Calculated properties

Crystal; Symmetry; Method; Volume [Å³/atom]
FrAgS; Cmcm; PET-MAD-S 1.6 (machine-learned potential); 36.3